- CuAg₃F₆ (#14): r2SCAN meta-GGA elastic constant C44 13.5 GPa, elastic constant C55 10.3 GPa, elastic constant C66 14.6 GPa, elastic constant C15 1.3 GPa, elastic constant C25 -2.1 GPa, elastic constant C35 10.8 GPa
- Ni9InGe2 (P4/mmm): r2SCAN meta-GGA incompressibility 198 GPa
- EuSeO₃ (#62): r2SCAN meta-GGA m_e*[001] 2.5 m0, electron effective mass along the b axis 3.1 m0, effective mass of electrons along the crystallographic a axis 5.1 m0
- Li₃AtBr₂ (#9): r2SCAN shifted to the HSE06 gap + SOC threshold energy for direct absorption of 1 per micrometer 4.13 eV, calculated absorption onset energy minus bandgap 0.07 eV, threshold energy for direct absorption of 10 per micrometer 5.06 eV, direct absorption coefficient at 589 nm 0.00 per μm, theoretical maximum power conversion efficiency of a 0.5 μm thick solar cell from direct absorption 0.0 %
- HfScCa₂As₄ (#10): r2SCAN meta-GGA electronic DOS at the Fermi energy 0.28 per eV per atom
- IrPdLiF₆ (#163): r2SCAN meta-GGA mean Pd spin magnetic moment including the spin polarization it induces 2 μB
- AuSmAs₂ (#62): r2SCAN meta-GGA formation energy per atom -0.87 eV atom⁻¹
- RuNiBaP₂ (#119): r2SCAN meta-GGA bare conduction-electron plasma energy E_p 3.95 eV, lowest unscreened intraband plasma energy over electric-field directions 2.87 eV, lowest plasmon frequency 13.17 eV, absorptance averaged over the solar spectrum in the opaque limit 52 %, daylight transmission at 10 nm thickness 42 %, hyperbolic bandwidth 0.00 eV
- Pu₃CrRb₂O₁₂ (#12): r2SCAN+U 4p-projected electron count per Rb site in the occupied bands 6.0, centre of gravity of the occupied Rb 4p states with respect to the top of the valence band -9.92 eV, 3d-projected electron count per Cr site in the occupied bands 4.0, centre of gravity of the occupied Cr 3d states with respect to the top of the valence band -2.51 eV, 6d-projected electron count per Pu site in the occupied bands 1.6, centre of gravity of the occupied Pu 6d states with respect to the top of the valence band -3.89 eV
- PdNi₄Sc₅ (#123): r2SCAN meta-GGA hyperbolic bandwidth 0.00 eV, average interband dielectric loss factor ε″ over the 800–2500 nm band 13
- Tc₃GdO₁₂ (#161): r2SCAN meta-GGA unsigned quadrupole coupling constant (QCC) of Tc 8.31 MHz, position of the highest-frequency peak in the technetium NQR spectrum 1.27 MHz
- IrFeK₂O₆ (#225): r2SCAN+U CIELAB lightness L* 65, color coordinate a* -12, CIE b* 7, CIELAB chroma C* 14